First-principles data

Within LDA, Na-B co-doped wurtzite ZnO with 8.33% Na and 8.33% B on the cation sites (stress-free, one quasi-random Zn40Na4B4O48 cell, single domain) (remark: the same calculation in r2SCAN+rVV10 missed its lab check) is found to have a piezoelectric charge constant d33 of 15.2 pm/V, a piezoelectric charge constant d31 of -6.9 pm/V, a piezoelectric charge constant d15 of -13.0 pm/V and a d33,f of a substrate-clamped film along the c axis of 7.99 pm/V.
layered La-doped Pca2₁ HfO2, La on 6.25% of cation sites filling adjacent cation planes ⊥ b in turn, with compensating vacancies on 1.56% of O sites (stress-free, Hf30La2O63 cell, single domain, axis 1 the long one and 3 along the polarization as counted from fluorite) was studied in PBEsol (remark: not checked against measurements), where its piezoelectric charge constant d33 equals -2.8 pm/V, its piezoelectric charge constant d31 equals -3.8 pm/V, its piezoelectric charge constant d32 equals -1.7 pm/V, its piezoelectric charge constant d15 equals -4.6 pm/V, its piezoelectric charge constant d24 equals 7.1 pm/V and its d33,f of a substrate-clamped film along the c axis equals -4.49 pm/V.
yttrium-doped wurtzite ZnO (4.17% of the cation sites) with 2.08% compensating cation vacancies (stress-free, one quasi-random Zn45Y2O48 cell, single domain) was studied in HSE06 (remark: the same calculation in r2SCAN+rVV10 missed its lab check), where its piezoelectric charge constant d33 equals 10.8 pm/V, its piezoelectric charge constant d31 equals -4.9 pm/V, its piezoelectric charge constant d15 equals -9.4 pm/V and its d33,f of a substrate-clamped film along the c axis equals 6.22 pm/V.